Simulation summary

Mo₂Te₃S [#8], nanosheet, thickness 1 layer by r²SCAN (remark: doubtful) -> valence band maximum below the vacuum level 4.85 eV
MnP-type NiSi [Pnma], (001) surface, 5.6 Å film by PET-OMat-S (machine-learned potential) -> specific surface energy 1.79 J m⁻²